| formula | symmetry | method | result |
|---|---|---|---|
| SnAgSeI | P3m1, trigonal | r2SCAN | calculated density 5.54 g/cc; E_hull (compound itself excluded from the hull) 51 meV/atom; cohesive energy Ec 2.81 eV/atom |
| MgIn2 | P-3m1 | r2SCAN | calculated density 5.75 g/cc; E_hull (compound itself excluded from the hull) 46 meV/atom; cohesive energy Ec 2.23 eV/atom; total DOS at the Fermi energy 0.35 per eV per atom |
| PtLiO2 | C2/m, monoclinic | r2SCAN | calculated density 9.14 g/cc; cohesive energy Ec 4.23 eV/atom |
| Zn2MgBN3 | P6_3mc, hexagonal | r2SCAN+rVV10 | calculated density 4.20 g/cc; cohesive energy Ec 4.33 eV/atom |
| Be3SrP3 | P4_2mc, tetragonal | r2SCAN | calculated density 2.99 g/cc; E_hull (compound itself excluded from the hull) 81 meV/atom; total DOS at the Fermi energy 0.07 per eV per atom |
| Ca3LiN | P6_3/mmc, hexagonal | r2SCAN+rVV10 | calculated density 1.69 g/cc; E_hull (compound itself excluded from the hull) 31 meV/atom; cohesive energy Ec 3.15 eV/atom; total DOS at the Fermi energy 0.48 per eV per atom |
| SrCuN | P42/mmc | r2SCAN | calculated density 5.28 g/cc; E_hull (compound itself excluded from the hull) 28 meV/atom; cohesive energy Ec 4.01 eV/atom; total DOS at the Fermi energy 0.02 per eV per atom |
| Nb2Lu3C5 | R-3m, rhombohedral | r2SCAN | calculated density 9.96 g/cc; E_hull (compound itself excluded from the hull) 61 meV/atom; cohesive energy Ec 6.97 eV/atom; total DOS at the Fermi energy 0.27 per eV per atom |
| AlMg3Sr2 | P6_3/mmc, hexagonal | r2SCAN | calculated density 2.64 g/cc; E_hull (compound itself excluded from the hull) 9 meV/atom; cohesive energy Ec 2.20 eV/atom; total DOS at the Fermi energy 0.45 per eV per atom |